First-principles data

- monoclinic AlWO4 (20-1) grown on tetragonal BaTiO3 (110): r2SCAN+rVV10 work of separation 0.690 J/m², shortest distance across 1.80 Å, interface dipole 1.14 eV